{"formula": "In8 La2 Rh1", "sg": "P4/mmm", "case": "crystal structure from r2SCAN", "xc": "PBEsol + Boltzmann transport with a constant mean free path", "remark": "the same calculation in r2SCAN missed its lab check; so anisotropic that a polycrystal's value can lie far from the mean", "effective carrier density derived from the magnitude of the averaged Hall coefficient at 295 K [×10²² cm⁻³]": 2.04, "Hall mobility μ_H at 295 K per nanometer of mean free path [cm2/V·s]": 1.71}
{"formula": "Pb2ZrTiO6 (PZT 50/50)", "sg": "R3m", "case": "interstitial N atom", "xc": "DFT-HSE06", "remark": "a lower state may be missing; this method missed its lab check on levels", "zero-phonon energy for electron capture at a centre of charge 0 [eV]": 2.19, "reorganisation energy λ for electron capture by a centre of charge 0 [eV]": 1.06, "mean phonon energy ħω for electron capture at q = 0 [meV]": 71, "classical nonradiative multiphonon (NMP) barrier for electron capture in charge state 0 [eV]": 0.30, "emission peak energy for radiative electron capture in charge state 0 [eV]": 1.13, "emission FWHM at 300 K for electron capture in charge state 0 [eV]": 0.69}
{"formula": "beta-Si3N4", "sg": "P63/m", "case": "C on Si's site next to C on Si's site, charge +1, Cs symmetry, local vibrational mode: the 3rd highest of 5, in a phonon gap", "xc": "DFT-r2SCAN", "remark": "its lab check passed, but had no case like this", "harmonic vibrational frequency shift on substituting ¹³C for both ¹²C atoms of the defect [cm⁻¹]": -5.5}
{"formula": "ZnInGaO4 (indium gallium zinc oxide)", "sg": "R3m", "case": "Ge at the Zn position, ordered model, q = +2, n_def = 1×10²⁰ cm⁻³, T = 300 K, BTE-RTA without phonon-carrier scattering", "xc": "PBEsol (partly with r²SCAN force constants) + T-matrix and Boltzmann transport", "remark": "the same calculation in r2SCAN missed its lab check on dopants that give free carriers; the defect's scattering is probably a little low; the real, disordered material conducts heat much less well", "frequency below which phonons carry 50% of the heat [THz]": 1.4, "phonon MFP at 50% thermal conductivity accumulation [nm]": 220}
{"formula": "Si-terminated Mo3Si(110) with subsurface interstitial O", "case": "1.5 O atoms/nm², lowest-energy site within 2.15 Å below the surface", "xc": "RPBE on rescaled rev-vdW-DF2 geometries", "remark": "the same calculation in rev-vdW-DF2 missed its lab check on pure metals", "oxygen absorption energy from H2O gas with release of H2 gas (positive = endothermic) [eV]": 2.76, "ΔE vs. O(ads) [eV]": 3.05}
{"formula": "pristine W(110)", "case": "C atom (in C5MoO5; bonded to O and Mo; one of 3 alike) of reacted Mo(CO)6 (split into C5MoO5 (on W) and CO (on W)), 0.88 nm⁻² coverage", "xc": "PBEsol ΔSCF on r²SCAN+rVV10 geometries", "remark": "its lab check passed, but had no case like this; other products may be lower", "binding energy E_b of the carbon 1s level with respect to the Fermi energy after calibration to one experimental line [eV]": 285.93}
{"formula": "amorphous LaAlO3 network", "case": "reaction La-O + NH3 → La-NH2 + H-O of one molecule with one La-O bond, at a representative 2.59 Å La–O bond, with the attacked La coordinated by 7 O, and the leaving O by 1 Al and 3 La at 92°, 99° and 102° to that bond", "xc": "PBE0-D3(BJ) on r²SCAN+rVV10 geometries", "remark": "barely checked against measurements; a learned potential made the glass; other bonds change too; probably about 0.2 eV too low, to judge by coupled cluster on molecules; the search is unsure in glasses with a metal; a higher saddle may lie on the way", "E(TS) − E(free molecule) − E(empty glass) [eV]": 1.97, "barrier to reaction from the molecule's energetically most favourable state beside the bond [eV]": 1.89}
{"formula": "amorphous gallium zinc oxide with an atomic Ga:Zn ratio of 1:2", "case": "Zn atom (neighbours O at 1.91, 1.92, 1.98 and 2.31 Å; nearest metal Ga at 2.78 Å; 2.52 Å from the defect) at an O vacancy (charge +2; the missing O was bonded to 1 Ga and 2 Zn; nearest metals Zn at 2.5 Å, Zn at 2.5 Å, Ga at 2.9 Å, Ga at 3.1 Å and Ga at 3.4 Å)", "xc": "HSE06 ΔSCF on r²SCAN geometries", "remark": "not checked against measurements; a learned potential made the glass; includes a lasting rearrangement of the glass; without the cell's charged background, about 0.2 eV higher per unit of positive charge", "core-electron binding energy shift ΔCEBE of Zn 2p from the Zn mean in the defect-free film [eV]": 0.59}
{"formula": "the aqueous cleavage of the Si-O bond of Si(OSiH3)(OH)2-OSiH3 (a cluster model of SiO2) by water (helped by H2SO4)", "case": "3 further explicit waters, etchant at 1 mol/L, its parts already together, associative path", "xc": "r²SCAN-D4/SMD//B3LYP-D4", "remark": "this method missed its lab check", "Gibbs free energy of the reactant complex relative to the separated reactants at 25 °C [kJ/mol]": 13.2, "Gibbs free energy of the first transition state (Si-O bond formation) relative to the separated reactants at 25 °C [kJ/mol]": 68.5, "relative Gibbs energy of intermediate 1 (adduct, 25 °C, separated reactants = 0) [kJ/mol]": 62.1, "Gibbs energy ΔG at 25 °C of transition state 2 (2 hydrogen transfers) referenced to infinitely separated reactants [kJ/mol]": 67.1, "Gibbs energy ΔG of the 2nd intermediate (addition complex) relative to the infinitely separated reactants at 25 °C [kJ/mol]": 69.2, "Gibbs energy of the third activated complex (breaking of the Si-O bond and transfer of H) minus that of the separated reactants at 25 °C [kJ/mol]": 70.3}
{"formula": "CH3COOH/AlN(10-10) (clean surface)", "case": "molecularly adsorbed at 1.08 per nm²", "xc": "rev-vdW-DF2//r²SCAN+rVV10", "remark": "not checked against measurements; at best metastable, as a reacted form is lower in r2SCAN+rVV10", "ΔE_ads (negative means binding) [eV]": -2.06}
{"formula": "CH3NH* → CH3N* + H* step on the Si-terminated IrSi(011) slab (axes b < a < c)", "xc": "RPBE//rev-vdW-DF2", "remark": "not checked against measurements", "energy change of the surface reaction, each species adsorbed on its own [eV]": 1.29}
{"formula": "pair of neutral Sn and I atoms in vacuum", "case": "most stable electronic state found, E = 0 for the dissociated atoms", "xc": "scalar-relativistic ωB97M-V", "remark": "not checked against measurements", "pair potential V(r) at r = 2.4 Å [eV]": -2.305}
{"formula": "HfSiO4", "sg": "I41/amd", "case": "vacancy of O next to a vacancy of O, charge -3, spin 1/2, about C1 symmetry", "xc": "PBEsol on HSE06 geometries", "total net spin on hafnium atoms [electrons]": 0.61, "total net spin on oxygen atoms [electrons]": 0.24, "total net spin on silicon atoms [electrons]": 0.14}
{"formula": "Ir (iridium)", "sg": "Fm-3m", "case": "B diffusing interstitially", "xc": "DFT-r2SCAN", "remark": "this method missed its lab check on diffusivities", "migration energy for three-dimensional diffusion excluding zero-point energy [eV]": 2.37, "ZPE-corrected migration barrier for 3D diffusion [eV]": 2.34}
{"formula": "a free-standing (211) film of 2 cation layers cut from antipolar orthorhombic (Pbca) HfO2", "case": "indexed on a 10.0 × 5.2 × 5.0 Å cell, bare", "xc": "r²SCAN on r²SCAN+rVV10 geometries", "remark": "not checked against measurements", "surface energy (mean of both faces) [J/m²]": 1.38, "relative energy with the bulk monoclinic (P21/c) phase set to zero [meV per cation]": 1003.9, "energy of the parent bulk crystal relative to the bulk monoclinic (P21/c) phase [meV per cation]": 44.1, "magnitude of the vacuum-level step across the film [eV]": 0.00}
{"formula": "amorphous indium gallium oxide with an atomic In:Ga ratio of 1:1", "case": "Ga atom (bonded to 4 O; 2.72 Å from the defect) at an O vacancy holding one H (charge +1; as H on metal; the missing O was bonded to 1 In and 2 Ga; nearest metals Ga at 1.8 Å, In at 2.0 Å, Ga at 2.7 Å, Ga at 3.0 Å and In at 3.2 Å)", "xc": "DFT-r2SCAN", "remark": "not checked against measurements; a learned potential made the glass; without the cell's charged background, about 0.2 eV higher per unit of positive charge; with the core hole its sign may differ", "initial-state Ga 1s core-level binding energy shift relative to the Ga average in the defect-free film [eV]": 0.16, "initial-state contribution to the Ga 1s binding energy shift, referenced to the same atom with no defect present [eV]": 0.34}